{"formula": "bare Rh(111)", "case": "O atom (bonded to W, and to Rh of the surface) of intact adsorbed WOCl4, coverage 1.01 per nm²", "xc": "r2SCAN ΔSCF on r2SCAN+rVV10 geometries", "remark": "its lab check passed, but had no case like this; partly dissociated, with a bond stretched by over 18%; at best metastable, as a reacted form is lower", "core-level O 1s binding energy (from the Fermi level, calibrated to one measured line) [eV]": 530.53}
{"formula": "am-Al2O3 with a surface OH concentration of 7.2 per nm²", "case": "O atom (bonded to C and Hf; O-C 1.41 Å, O-Hf 1.99 Å; one of 2 alike) of intact adsorbed Hf(OiPr)4, surface coverage 0.45 nm⁻²", "xc": "HSE06 ΔSCF on r2SCAN+rVV10 geometries", "remark": "its lab check passed, but had no case like this; one small patch, and a learned potential made the glass; the surface is metastable, as it has a lower form", "core-level O 1s binding energy (from the vacuum level of the adsorbate-free surface, calibrated to one measured line) [eV]": 535.24, "core-level O 1s binding-energy shift (relative to the substrate's own line) [eV]": -0.75}
{"formula": "OH-terminated m-HfO2(001) (7.6 bridging OH nm⁻²)", "case": "surface O atom (bonded to H and 2 Hf, and to Sn of the adsorbate; 0.3 Å above the adsorbate-free surface's top heavy atom) beside reacted Sn(NMe2)4 (turned into C8H25N4Sn (with H from the slab, on Hf and O)), surface coverage 0.95 nm⁻²", "xc": "HSE06 ΔSCF on r2SCAN+rVV10 geometries", "remark": "its lab check passed, but had no case like this; other products may be lower", "core-level O 1s binding energy (from the vacuum level of the adsorbate-free surface, calibrated to one measured line) [eV]": 536.65, "core-level O 1s binding-energy shift (relative to the substrate's own line) [eV]": 1.34}
{"formula": "α-cristobalite SiO2(101) with 4.9 Si-H groups per nm²", "case": "O atom (in C5H9O2; bonded to C, and to Si of the surface; accepting an H bond from O) of reacted acetylacetone (enol) (turned into C5H9O2 (with H from the slab, on Si)), surface coverage 0.61 nm⁻²", "xc": "HSE06 ΔSCF on r2SCAN+rVV10 geometries", "remark": "its lab check passed, but had no case like this; other products may be lower", "core-level O 1s binding energy (from the vacuum level of the adsorbate-free surface, calibrated to one measured line) [eV]": 537.53, "core-level O 1s binding-energy shift (relative to the substrate's own line) [eV]": -0.10}
{"formula": "am-InGaZnO4 with a surface OH concentration of 6.9 per nm²", "case": "surface O atom (bonded to H and Ga, and to Zn of the adsorbate; donating an H bond to O; level with the adsorbate-free surface's top heavy atom) beside intact adsorbed ZnEt2, surface coverage 0.43 nm⁻²", "xc": "HSE06 ΔSCF on r2SCAN+rVV10 geometries", "remark": "its lab check passed, but had no case like this; one small patch, and a learned potential made the glass; the surface is metastable, as it has a lower form", "core-level O 1s binding energy (from the vacuum level of the adsorbate-free surface, calibrated to one measured line) [eV]": 536.72, "core-level O 1s binding-energy shift (relative to the substrate's own line) [eV]": 2.19}
{"formula": "orthorhombic Hf0.5Zr0.5O2 between TiN(111) electrodes with 5.6 more O per nm²", "case": "O atom (bonded to 2 Hf at 1.99 to 2.21 Å and 2 Zr at 2.12 to 2.65 Å; 2.7 Å from the defect's centre; 4.0 Å into the orthorhombic Hf0.5Zr0.5O2 from the electrode's outer plane that the polarization points towards) at H on O's site (1.9 Å into the orthorhombic Hf0.5Zr0.5O2 from the electrode's outer plane that the polarization points towards) in a stack", "xc": "LAK ΔSCF on r2SCAN geometries", "remark": "atoms' shifts narrowly missed their lab check; one small model of the interface; the oxide has a head-to-head domain wall; the oxide's binding energies are probably too high", "core-level O 1s binding energy (from the Fermi level, calibrated to one measured line) [eV]": 531.24}
{"formula": "hydroxyl-covered wurtzite-type ZnO(0001) bearing 5.6 bridge-bonded OH groups per square nanometer", "case": "surface O atom (bonded to H and 2 Zn; accepting an H bond from O; 0.3 Å above the adsorbate-free surface's top heavy atom) beside reacted HCl (split into Cl (on Zn) and H (on O)), surface coverage 0.92 nm⁻²", "xc": "PBEsol ΔSCF on r2SCAN+rVV10 geometries", "remark": "its lab check passed, but had no case like this; the slab has an unscreened polarization field; the slab's own field lowers the top's lines by roughly 0.2 eV against the substrate's; other products may be lower", "core-level O 1s binding energy (from the vacuum level of the adsorbate-free surface, calibrated to one measured line) [eV]": 534.79, "core-level O 1s binding-energy shift (relative to the substrate's own line) [eV]": 1.27}
{"formula": "hydroxylated monoclinic ZrO2(001), with 7.5 bridging OH per nm²", "case": "O atom (in C6H17HfN2O; bonded to H and Hf, and to Zr of the surface) of the adsorbed product of the step O-Hf(NEtMe)3* + H2O → O-Hf(NEtMe)2(OH)* + HNEtMe (earlier: Hf(NEtMe)4 binds at O-H and loses NEtMe as HNEtMe), coverage 0.93 per nm²", "xc": "HSE06 ΔSCF on r2SCAN+rVV10 geometries", "remark": "its lab check passed, but had no case like this; the product may have lower forms", "core-level O 1s binding energy (from the vacuum level of the adsorbate-free surface, calibrated to one measured line) [eV]": 536.73, "core-level O 1s binding-energy shift (relative to the substrate's own line) [eV]": 1.68}
{"formula": "bare (10-10) face of beta-Si3N4", "case": "O atom (bonded to C, and to Si of the surface) of intact adsorbed acetic acid, surface coverage 0.76 nm⁻²", "xc": "r2SCAN ΔSCF on r2SCAN+rVV10 geometries", "remark": "its lab check passed, but had no case like this; at best metastable, as a reacted form is lower; a bond of the surface opens", "core-level O 1s binding energy (from the vacuum level of the adsorbate-free surface, calibrated to one measured line) [eV]": 536.88}
{"formula": "hydroxylated anatase TiO2(001) at a terminal OH coverage of 4.7 nm⁻²", "case": "surface O atom (bonded to H and Ti, and to Zr of the adsorbate; 0.4 Å above the adsorbate-free surface's top heavy atom) beside intact adsorbed ZrCl4, surface coverage 0.78 nm⁻²", "xc": "HSE06 ΔSCF on r2SCAN+rVV10 geometries", "remark": "its lab check passed, but had no case like this; the real surface's full reconstruction is left out", "core-level O 1s binding energy (from the vacuum level of the adsorbate-free surface, calibrated to one measured line) [eV]": 537.42, "core-level O 1s binding-energy shift (relative to the substrate's own line) [eV]": 1.66}
{"formula": "hydroxylated β-Ga2O3(010) at a terminal OH coverage of 5.8 nm⁻² and a bridging OH coverage of 5.8 nm⁻²", "case": "O atom (in CH3O; bonded to C, and to Ga of the surface; accepting an H bond from O) of the adsorbed product of the step OH* + MeOH → OMe* + H2O, surface coverage 0.73 nm⁻²", "xc": "PBEsol ΔSCF on r2SCAN+rVV10 geometries", "remark": "its lab check passed, but had no case like this; the product may have lower forms", "core-level O 1s binding energy (from the vacuum level of the adsorbate-free surface, calibrated to one measured line) [eV]": 536.29, "core-level O 1s binding-energy shift (relative to the substrate's own line) [eV]": 0.52}
{"formula": "clean Ir(111)", "case": "O atom (in C3NiO3; bonded to C; O-C 1.16 Å; one of 2 alike) of the adsorbed product of the step Ni(CO)4 → Ni(CO)3* + CO*, surface coverage 0.98 nm⁻²", "xc": "PBEsol ΔSCF on r2SCAN+rVV10 geometries", "remark": "its lab check passed, but had no case like this; the product may have lower forms", "core-level O 1s binding energy (from the Fermi level, calibrated to one measured line) [eV]": 531.37}
{"formula": "clean TiN(100)", "case": "O atom (in CH3O; bonded to C, and to Ti of the surface) of the adsorbed product of the step MeOH → OMe* + H* (MeOH dissociates at a bond to H), surface coverage 0.86 nm⁻²", "xc": "PBEsol ΔSCF on r2SCAN+rVV10 geometries", "remark": "its lab check passed, but had no case like this; the program warned about the relaxation's electronic state; the product may have lower forms", "core-level O 1s binding energy (from the Fermi level, calibrated to one measured line) [eV]": 531.22}
{"formula": "hydroxylated SnO2(110) surface of rutile carrying 4.7 terminal plus 4.7 bridging OH per nm²", "case": "O atom (in CHO2; bonded to C, and to Sn of the surface) of the adsorbed product of the step OH* + HCOOH → O2CH* + H2O, surface coverage 0.78 nm⁻²", "xc": "r2SCAN ΔSCF on r2SCAN+rVV10 geometries", "remark": "its lab check passed, but had no case like this; the product may have lower forms", "core-level O 1s binding energy (from the vacuum level of the adsorbate-free surface, calibrated to one measured line) [eV]": 537.44, "core-level O 1s binding-energy shift (relative to the substrate's own line) [eV]": 1.44, "initial-state part of the O 1s shift (relative to the substrate's own line) [eV]": 0.31, "final-state (screening) part of the O 1s shift (relative to the substrate's own line) [eV]": 1.13}
{"formula": "(2×1)-reconstructed Si(100) surface with one Si–OH and one Si–H per dimer, all Si–OH on the same side of the row", "case": "surface O atom (bonded to H and Si, and to Al of the adsorbate; donating an H bond to O; level with the adsorbate-free surface's top heavy atom) beside intact adsorbed AlMeCl2, surface coverage 0.85 nm⁻²", "xc": "PBEsol ΔSCF on r2SCAN+rVV10 geometries", "remark": "its lab check passed, but had no case like this; the surface is metastable, as it has a lower form", "core-level O 1s binding energy (from the vacuum level of the adsorbate-free surface, calibrated to one measured line) [eV]": 537.64}
{"formula": "hydroxyl-covered hexagonal La2O3(0001) bearing 10.0 OH groups per square nanometer", "case": "surface O atom (bonded to 3 La, and to C of the adsorbate; 0.3 Å below the adsorbate-free surface's top heavy atom) beside intact adsorbed acetylacetone (enol), surface coverage 0.83 nm⁻²", "xc": "HSE06 ΔSCF on r2SCAN+rVV10 geometries", "remark": "its lab check passed, but had no case like this; one of several forms of this termination; the surface is metastable, as it has a lower form; at best metastable, as a reacted form is lower; a bond of the surface opens; a little less sure, as it converged slowly", "core-level O 1s binding energy (from the vacuum level of the adsorbate-free surface, calibrated to one measured line) [eV]": 533.91}
{"formula": "Ru(0001), with a full layer of H in fcc hollows", "case": "O atom (in a molecule with no bond to the surface; bonded to C and Hf; O-C 1.39 Å, O-Hf 1.90 Å) of intact adsorbed Hf(OMe)4, coverage 0.99 per nm²", "xc": "PBEsol ΔSCF on r2SCAN+rVV10 geometries", "remark": "its lab check passed, but had no case like this; the hole is probably overscreened in this small cell", "core-level O 1s binding energy (from the Fermi level, calibrated to one measured line) [eV]": 532.34}
{"formula": "bare Al(111)", "case": "O atom (in OH; bonded to H, and to 2 Al of the surface) of the adsorbed product of the step H2O → OH* + H* (H2O dissociates at a bond to H), coverage 0.91 per nm²", "xc": "RPBE ΔSCF on r2SCAN+rVV10 geometries", "remark": "its lab check passed, but had no case like this; the product may have lower forms", "core-level O 1s binding energy (from the Fermi level, calibrated to one measured line) [eV]": 531.92}
{"formula": "monoclinic-phase HfO2(010) between two Pt(111) electrodes", "case": "O atom (bonded to 3 Hf at 1.98 to 2.17 Å; 3.7 Å from the defect's centre; 4.4 Å into the monoclinic HfO2(010) from the electrode's outer plane) at C on O's site (1.3 Å outside the electrode's outer plane) in a stack", "xc": "LAK ΔSCF on r2SCAN geometries", "remark": "atoms' shifts narrowly missed their lab check; one small model of the interface; atoms move off their sites; the oxide's binding energies are probably too high", "core-level O 1s binding energy (from the Fermi level, calibrated to one measured line) [eV]": 530.16}
{"formula": "(10-10) surface of AlN with one NH2 group bound to each outermost aluminum atom and one hydrogen atom to each outermost nitrogen atom", "case": "O atom (in C5H7O2, which has no bond to the surface; bonded to C; accepting 3 H bonds from N; one of 2 alike) of reacted acetylacetone (enol) (split into C5H7O2 (with no bond to the surface) and H (on N)), surface coverage 1.08 nm⁻²", "xc": "PBEsol ΔSCF on r2SCAN+rVV10 geometries", "remark": "its lab check passed, but had no case like this; other products may be lower", "core-level O 1s binding energy (from the vacuum level of the adsorbate-free surface, calibrated to one measured line) [eV]": 534.98}
{"formula": "clean Co(0001)", "case": "O atom (bonded to C; one of 3 alike) of intact adsorbed W(CO)6, surface coverage 1.19 nm⁻²", "xc": "r2SCAN ΔSCF on r2SCAN+rVV10 geometries", "remark": "its lab check passed, but had no case like this; at best metastable, as a reacted form is lower; a charge-transfer final state, so the main line may lie higher", "core-level O 1s binding energy (from the Fermi level, calibrated to one measured line) [eV]": 532.31}
{"formula": "clean Pt(111)", "case": "O atom (bonded to H and C) of intact adsorbed acetic acid, surface coverage 0.94 nm⁻²", "xc": "PBEsol ΔSCF on r2SCAN+rVV10 geometries", "core-level O 1s binding energy (from the Fermi level, calibrated to one measured line) [eV]": 532.92}